Relaxed structures from a DFT study of a neutral Mg atom on In's site in clean InAs(110)

They can include metastable forms and reference structures, such as a clean host or a free molecule. Learned potentials proposed many of the starting structures, and made any amorphous part.

A slab (As54H12In53Mg, net moment 1 μB), relaxed in r2SCAN+rVV10 with the first 24 atoms held:
120
Lattice="12.9031 0 0 0 12.1652 0 0 0 32.5" pbc="T T F"
H 0 1.01 6
H 4.301 1.01 6
H 8.602 1.01 6
H 0 7.093 6
H 4.301 7.093 6
H 8.602 7.093 6
H 2.151 3.679 6.18
H 6.452 3.679 6.18
H 10.753 3.679 6.18
H 2.151 9.761 6.18
H 6.452 9.761 6.18
H 10.753 9.761 6.18
In 0 0 7.429
In 4.301 0 7.429
In 8.602 0 7.429
As 2.151 4.562 7.429
As 6.452 4.562 7.429
As 10.753 4.562 7.429
In 0 6.083 7.429
In 4.301 6.083 7.429
In 8.602 6.083 7.429
As 2.151 10.645 7.429
As 6.452 10.645 7.429
As 10.753 10.645 7.429
In 2.151 2.939 9.522
In 6.451 2.936 9.518
In 10.752 2.938 9.521
In 2.15 9.02 9.52
In 6.451 9.021 9.521
In 10.753 9.02 9.52
As 0 1.418 9.615
As 4.3 1.416 9.617
As 8.602 1.416 9.616
As 0 7.498 9.617
As 4.301 7.499 9.617
As 8.602 7.5 9.615
As 2.151 4.446 11.696
As 6.451 4.447 11.688
As 10.752 4.446 11.694
In 0 5.965 11.749
In 4.301 5.966 11.748
In 8.602 5.965 11.743
As 2.15 10.527 11.693
As 6.451 10.529 11.694
As 10.754 10.528 11.692
In 0.001 12.048 11.744
In 4.299 12.047 11.747
In 8.603 12.047 11.746
In 6.451 2.931 13.847
As 0 1.416 13.876
As 4.299 1.413 13.88
As 8.602 1.413 13.88
In 2.151 2.936 13.862
In 10.752 2.935 13.858
As 0 7.493 13.884
As 4.301 7.495 13.883
As 8.602 7.498 13.874
In 2.15 9.015 13.855
In 6.45 9.017 13.858
In 10.755 9.016 13.855
As 2.151 4.446 16.029
As 6.45 4.448 16.005
As 10.752 4.446 16.022
In 0.001 5.967 16.028
In 4.299 5.97 16.026
In 8.601 5.967 16.01
As 2.148 10.528 16.016
As 6.45 10.53 16.021
As 10.756 10.53 16.016
In 4.298 12.049 16.021
In 8.603 12.048 16.019
In 0.002 12.054 16.014
As 0.005 1.425 18.147
As 8.599 7.508 18.14
As 4.298 1.415 18.16
As 8.602 1.415 18.157
In 2.156 2.95 18.208
In 6.449 2.934 18.165
In 10.753 2.939 18.192
As 0.002 7.496 18.168
As 4.298 7.496 18.167
In 2.152 9.022 18.186
In 6.441 9.025 18.192
In 10.757 9.019 18.181
As 6.442 4.463 20.307
In 0.011 5.97 20.307
In 4.287 6.008 20.333
In 8.61 5.968 20.26
As 10.756 10.521 20.345
In 8.597 12.047 20.287
In 4.293 12.055 20.297
In 12.901 12.057 20.272
As 2.159 4.435 20.384
As 10.758 4.436 20.362
As 2.144 10.516 20.354
As 6.445 10.515 20.366
As 0.013 1.428 22.422
As 8.599 1.427 22.446
As 8.612 7.555 22.389
As 4.285 1.443 22.453
In 6.447 2.951 22.49
As 0.017 7.491 22.478
As 4.308 7.46 22.523
In 10.761 2.94 22.574
In 2.141 2.996 22.645
In 2.185 9.022 22.567
In 6.41 9.027 22.586
In 10.788 9.048 22.566
In 8.765 5.608 24.093
In 0.008 11.63 24.132
In 4.303 11.625 24.146
In 8.601 11.608 24.14
In 0.015 5.508 24.192
Mg 3.978 5.638 24.3
As 6.397 4.638 24.521
As 10.759 4.227 24.911
As 2.152 10.343 24.875
As 6.45 10.342 24.893
As 10.762 10.345 24.879
As 2.047 4.154 24.996

A slab (As54H12In53Mg, net moment 0.4 μB), relaxed in r2SCAN+rVV10 with the first 24 atoms held:
120
Lattice="12.9031 0 0 0 12.1652 0 0 0 32.5" pbc="T T F"
H 0 1.01 6
H 4.301 1.01 6
H 8.602 1.01 6
H 0 7.093 6
H 4.301 7.093 6
H 8.602 7.093 6
H 2.151 3.679 6.18
H 6.452 3.679 6.18
H 10.753 3.679 6.18
H 2.151 9.761 6.18
H 6.452 9.761 6.18
H 10.753 9.761 6.18
In 0 0 7.429
In 4.301 0 7.429
In 8.602 0 7.429
As 2.151 4.562 7.429
As 6.452 4.562 7.429
As 10.753 4.562 7.429
In 0 6.083 7.429
In 4.301 6.083 7.429
In 8.602 6.083 7.429
As 2.151 10.645 7.429
As 6.452 10.645 7.429
As 10.753 10.645 7.429
In 2.151 2.94 9.523
In 6.452 2.94 9.522
In 10.753 2.94 9.522
In 2.151 9.022 9.522
In 6.451 9.022 9.522
In 10.753 9.022 9.522
As 0 1.418 9.616
As 4.301 1.417 9.616
As 8.602 1.418 9.615
As 0 7.5 9.615
As 4.301 7.5 9.615
As 8.602 7.5 9.615
As 2.151 4.447 11.696
As 6.452 4.449 11.693
As 10.753 4.449 11.693
In 0.001 5.969 11.748
In 4.301 5.969 11.748
In 8.602 5.97 11.749
As 2.151 10.533 11.692
As 6.452 10.532 11.693
As 10.753 10.532 11.693
In 8.602 12.053 11.749
In 0 12.053 11.751
In 4.301 12.053 11.751
As 0 1.418 13.883
As 4.301 1.418 13.883
As 8.602 1.42 13.879
In 2.151 2.942 13.869
In 6.451 2.942 13.863
In 10.754 2.942 13.863
As 0.001 7.502 13.877
As 4.301 7.502 13.877
As 8.602 7.503 13.878
In 2.151 9.026 13.861
In 6.451 9.026 13.862
In 10.754 9.026 13.862
As 2.151 4.45 16.029
As 6.451 4.455 16.021
As 10.755 4.455 16.021
In 0.005 5.979 16.024
In 4.298 5.979 16.024
In 8.603 5.977 16.023
As 2.151 10.541 16.017
As 6.45 10.541 16.02
As 10.755 10.54 16.02
In 0.003 12.069 16.038
In 4.299 12.069 16.038
In 8.603 12.063 16.027
As 0.011 1.438 18.166
As 4.292 1.437 18.166
As 8.603 1.435 18.155
In 2.151 2.992 18.247
In 6.446 2.956 18.205
In 10.76 2.956 18.205
As 0.002 7.514 18.151
As 4.3 7.514 18.152
As 8.603 7.512 18.152
In 2.151 9.044 18.2
In 6.45 9.036 18.197
In 10.756 9.036 18.198
In 0.036 5.969 20.281
In 4.268 5.969 20.281
In 8.604 5.975 20.286
As 2.152 10.551 20.349
In 0 12.102 20.333
In 4.305 12.102 20.333
In 8.604 12.071 20.294
As 2.152 4.418 20.437
As 6.444 4.451 20.364
As 10.762 4.452 20.364
As 6.447 10.541 20.351
As 10.76 10.541 20.351
As 8.604 1.454 22.433
As 0.003 7.531 22.418
As 4.302 7.531 22.418
As 8.604 7.533 22.422
As 0.065 1.489 22.452
As 4.241 1.489 22.452
In 6.424 2.942 22.591
In 10.785 2.942 22.591
In 2.153 9.061 22.575
In 6.449 9.056 22.578
In 10.759 9.056 22.578
Mg 2.153 3.032 22.709
In 8.605 5.55 24.125
In 8.605 11.638 24.131
In 4.319 11.663 24.109
In 12.893 11.663 24.109
In 0.044 5.577 24.163
In 4.263 5.576 24.163
As 6.445 4.305 24.862
As 10.764 4.305 24.862
As 2.154 10.39 24.856
As 6.453 10.365 24.877
As 10.757 10.365 24.877
As 2.153 4.365 24.984

A slab (As54H12In53Mg), relaxed in r2SCAN+rVV10 with the first 24 atoms held:
120
Lattice="12.9031 0 0 0 12.1652 0 0 0 32.5" pbc="T T F"
H 0 1.01 6
H 4.301 1.01 6
H 8.602 1.01 6
H 0 7.093 6
H 4.301 7.093 6
H 8.602 7.093 6
H 2.151 3.679 6.18
H 6.452 3.679 6.18
H 10.753 3.679 6.18
H 2.151 9.761 6.18
H 6.452 9.761 6.18
H 10.753 9.761 6.18
In 0 0 7.429
In 4.301 0 7.429
In 8.602 0 7.429
As 2.151 4.562 7.429
As 6.452 4.562 7.429
As 10.753 4.562 7.429
In 0 6.083 7.429
In 4.301 6.083 7.429
In 8.602 6.083 7.429
As 2.151 10.645 7.429
As 6.452 10.645 7.429
As 10.753 10.645 7.429
In 2.151 2.94 9.523
In 6.452 2.94 9.523
In 10.753 2.941 9.523
In 2.151 9.023 9.523
In 6.452 9.023 9.523
In 10.753 9.023 9.523
As 0 1.417 9.615
As 4.301 1.417 9.615
As 8.603 1.417 9.615
As 0 7.5 9.616
As 4.301 7.5 9.614
As 8.602 7.5 9.616
As 2.151 4.447 11.695
As 6.452 4.447 11.695
As 10.753 4.451 11.693
In 4.302 5.968 11.746
As 2.151 10.532 11.693
As 6.453 10.532 11.693
As 10.753 10.53 11.695
In 0.001 12.053 11.749
In 8.604 12.053 11.749
In 0.003 5.971 11.751
In 8.601 5.971 11.751
In 4.302 12.054 11.75
As 0.001 1.423 13.877
As 4.302 1.421 13.879
As 8.603 1.423 13.878
In 2.154 2.948 13.872
In 6.452 2.948 13.872
In 10.754 2.946 13.864
As 0.004 7.499 13.884
As 4.302 7.499 13.872
As 8.601 7.498 13.884
In 2.156 9.025 13.863
In 6.45 9.025 13.864
In 10.754 9.018 13.862
As 2.164 4.455 16.029
As 6.443 4.455 16.03
As 10.755 4.458 16.022
In 0.012 5.975 16.034
In 4.304 6.014 16.049
In 8.595 5.975 16.035
As 2.151 10.543 16.018
As 6.456 10.543 16.018
As 10.755 10.53 16.021
In -0.001 12.059 16.02
In 4.304 12.066 16.03
In 8.609 12.059 16.02
As 0.003 1.427 18.148
As 8.606 1.427 18.149
As 4.305 1.438 18.155
In 2.147 2.968 18.229
In 6.464 2.968 18.23
In 10.757 2.952 18.2
As 0.014 7.515 18.161
As 4.304 7.491 18.191
As 8.594 7.515 18.161
In 2.189 9.025 18.187
In 6.421 9.024 18.188
In 10.756 9.02 18.197
As 10.757 4.466 20.349
In 0.036 5.961 20.289
Mg 4.307 6.004 20.299
In 8.577 5.96 20.29
In 0.012 12.063 20.285
In 4.307 12.07 20.29
In 8.603 12.063 20.285
As 2.196 4.48 20.353
As 6.415 4.481 20.354
As 2.157 10.525 20.36
As 6.455 10.525 20.36
As 10.758 10.53 20.352
As 0.006 1.447 22.429
As 8.61 1.446 22.43
As 4.308 1.465 22.427
As 0.017 7.539 22.427
As 4.308 7.541 22.397
As 8.598 7.539 22.428
In 2.148 2.998 22.543
In 6.47 2.998 22.543
In 10.76 2.978 22.566
In 10.76 9.05 22.581
In 2.184 9.058 22.613
In 6.432 9.058 22.613
In 0.018 5.566 24.134
In 4.312 5.609 24.116
In 8.603 5.566 24.134
In 0.005 11.654 24.145
In 4.311 11.674 24.146
In 8.616 11.653 24.146
As 2.172 4.292 24.86
As 6.449 4.29 24.861
As 10.762 4.291 24.866
As 2.159 10.401 24.899
As 6.461 10.401 24.899
As 10.762 10.366 24.882

A slab (As54H12In53Mg), relaxed in r2SCAN+rVV10 with the first 24 atoms held:
120
Lattice="12.9031 0 0 0 12.1652 0 0 0 32.5" pbc="T T F"
H 0 1.01 6
H 4.301 1.01 6
H 8.602 1.01 6
H 0 7.093 6
H 4.301 7.093 6
H 8.602 7.093 6
H 2.151 3.679 6.18
H 6.452 3.679 6.18
H 10.753 3.679 6.18
H 2.151 9.761 6.18
H 6.452 9.761 6.18
H 10.753 9.761 6.18
In 0 0 7.429
In 4.301 0 7.429
In 8.602 0 7.429
As 2.151 4.562 7.429
As 6.452 4.562 7.429
As 10.753 4.562 7.429
In 0 6.083 7.429
In 4.301 6.083 7.429
In 8.602 6.083 7.429
As 2.151 10.645 7.429
As 6.452 10.645 7.429
As 10.753 10.645 7.429
In 2.151 2.939 9.52
In 6.45 2.941 9.524
In 10.755 2.941 9.524
In 2.151 9.024 9.524
In 6.452 9.023 9.523
In 10.753 9.023 9.523
As 0 1.415 9.616
As 4.301 1.415 9.616
As 8.602 1.419 9.615
As 0 7.5 9.615
As 4.302 7.5 9.615
As 8.602 7.499 9.617
As 2.151 4.446 11.687
As 6.45 4.446 11.697
As 10.756 4.446 11.697
In 0.004 5.971 11.75
In 4.299 5.971 11.75
In 8.603 5.963 11.747
As 2.151 10.534 11.693
As 6.453 10.535 11.692
As 10.753 10.535 11.692
In 0.002 12.059 11.758
In 4.301 12.059 11.758
In 8.603 12.058 11.751
As 0.011 1.419 13.888
As 4.293 1.419 13.888
As 8.604 1.422 13.883
In 6.445 2.939 13.87
In 10.763 2.94 13.871
In 2.152 2.975 13.882
As -0.001 7.507 13.876
As 4.304 7.507 13.876
As 8.603 7.493 13.879
In 2.153 9.03 13.866
In 6.457 9.022 13.856
In 10.751 9.022 13.856
As 6.444 4.456 16.026
As 10.765 4.457 16.026
In 0.037 5.965 16.01
In 4.27 5.964 16.011
In 8.605 5.963 16.024
As 2.153 10.549 16.017
As 6.455 10.531 16.013
As 10.754 10.531 16.014
In 8.605 12.057 16.028
As 2.152 4.43 16.052
In 4.316 12.075 16.055
In 12.895 12.075 16.054
As 8.606 1.439 18.149
As 0.047 1.456 18.149
As 4.261 1.456 18.149
As 8.605 7.512 18.149
In 6.426 2.92 18.19
In 10.787 2.92 18.19
Mg 2.155 2.963 18.197
As 0.008 7.505 18.15
As 4.3 7.505 18.15
In 2.155 9.04 18.189
In 6.449 9.03 18.191
In 10.764 9.03 18.192
As 2.155 4.434 20.324
As 6.445 4.461 20.337
As 10.768 4.461 20.337
In 0.043 5.982 20.3
In 4.269 5.983 20.301
In 8.607 5.979 20.281
As 2.156 10.547 20.349
In 4.315 12.089 20.255
In 8.608 12.069 20.277
In 12.901 12.089 20.255
As 6.456 10.532 20.356
As 10.759 10.533 20.355
As 0.018 1.467 22.419
As 4.295 1.467 22.419
As 8.608 1.464 22.419
As 0.003 7.546 22.442
As 4.31 7.545 22.442
As 8.608 7.531 22.433
In 2.157 3.034 22.564
In 6.45 2.988 22.561
In 10.767 2.988 22.561
In 2.157 9.074 22.575
In 6.462 9.066 22.585
In 10.755 9.067 22.585
In 0.015 5.576 24.15
In 8.61 5.562 24.141
In 0.009 11.67 24.128
In 4.308 11.67 24.128
In 8.61 11.668 24.134
In 4.302 5.575 24.15
As 2.158 4.292 24.905
As 6.456 4.287 24.874
As 10.764 4.287 24.874
As 2.158 10.391 24.876
As 6.459 10.392 24.88
As 10.76 10.393 24.879

A slab (As54H12In53Mg), relaxed in r2SCAN+rVV10 with the first 24 atoms held:
120
Lattice="12.9031 0 0 0 12.1652 0 0 0 32.5" pbc="T T F"
H 0 1.01 6
H 4.301 1.01 6
H 8.602 1.01 6
H 0 7.093 6
H 4.301 7.093 6
H 8.602 7.093 6
H 2.151 3.679 6.18
H 6.452 3.679 6.18
H 10.753 3.679 6.18
H 2.151 9.761 6.18
H 6.452 9.761 6.18
H 10.753 9.761 6.18
In 0 0 7.429
In 4.301 0 7.429
In 8.602 0 7.429
As 2.151 4.562 7.429
As 6.452 4.562 7.429
As 10.753 4.562 7.429
In 0 6.083 7.429
In 4.301 6.083 7.429
In 8.602 6.083 7.429
As 2.151 10.645 7.429
As 6.452 10.645 7.429
As 10.753 10.645 7.429
In 6.443 2.938 9.525
In 10.762 2.938 9.525
In 2.151 2.967 9.54
In 2.151 9.026 9.525
In 6.454 9.021 9.519
In 10.751 9.021 9.519
As 0.008 1.413 9.617
As 4.293 1.413 9.617
As 8.602 1.42 9.615
As 4.305 7.505 9.613
As 8.602 7.494 9.618
As 12.9 7.505 9.613
As 2.151 4.419 11.72
As 6.441 4.449 11.697
As 10.764 4.449 11.697
In 0.037 5.954 11.731
In 4.266 5.954 11.731
In 8.603 5.952 11.745
As 2.152 10.543 11.69
As 6.453 10.528 11.688
As 10.753 10.528 11.688
In 8.604 12.052 11.748
In 4.312 12.069 11.773
In 12.895 12.069 11.773
As 0.044 1.444 13.871
As 4.259 1.445 13.872
As 8.603 1.429 13.872
In 6.423 2.908 13.851
In 10.784 2.909 13.851
Mg 2.152 2.952 13.856
As 0.006 7.493 13.872
As 4.298 7.492 13.872
As 8.604 7.498 13.871
In 2.153 9.027 13.851
In 6.447 9.017 13.852
In 10.761 9.017 13.852
As 2.152 4.437 15.981
As 6.443 4.461 15.999
As 10.766 4.462 15.999
In 0.038 5.971 16.026
In 4.269 5.971 16.027
In 8.605 5.967 16.009
As 6.455 10.535 16.014
As 10.755 10.535 16.014
As 2.153 10.552 16.008
In 4.314 12.079 15.979
In 8.605 12.061 16.005
In 12.896 12.079 15.98
As 0.013 1.438 18.135
As 4.294 1.438 18.135
As 8.605 1.44 18.139
As 8.605 7.512 18.143
In 2.154 2.997 18.163
In 6.446 2.959 18.169
In 10.765 2.959 18.169
As 0.001 7.527 18.15
As 4.306 7.527 18.15
In 6.458 9.042 18.187
In 10.752 9.042 18.187
In 2.154 9.051 18.176
As 6.452 4.458 20.343
As 10.759 4.458 20.343
In 0.008 5.998 20.28
In 4.301 5.998 20.281
In 8.606 5.99 20.278
As 2.154 10.546 20.349
In 0.006 12.087 20.271
In 4.303 12.087 20.271
In 8.606 12.085 20.276
As 2.154 4.457 20.361
As 6.455 10.548 20.35
As 10.756 10.548 20.35
As 0.004 1.459 22.433
As 4.305 1.459 22.433
As 8.606 1.463 22.431
As 0.003 7.543 22.436
As 4.306 7.543 22.436
As 8.606 7.541 22.43
In 2.154 2.989 22.584
In 6.454 2.991 22.57
In 10.758 2.99 22.571
In 2.155 9.073 22.572
In 6.456 9.073 22.573
In 10.756 9.073 22.573
In 0.007 5.575 24.144
In 4.305 5.575 24.144
In 8.607 5.575 24.139
In 0.004 11.656 24.14
In 4.307 11.656 24.14
In 8.607 11.659 24.139
As 2.155 4.296 24.893
As 6.456 4.294 24.881
As 10.757 4.294 24.88
As 2.155 10.377 24.882
As 6.458 10.377 24.882
As 10.756 10.377 24.882
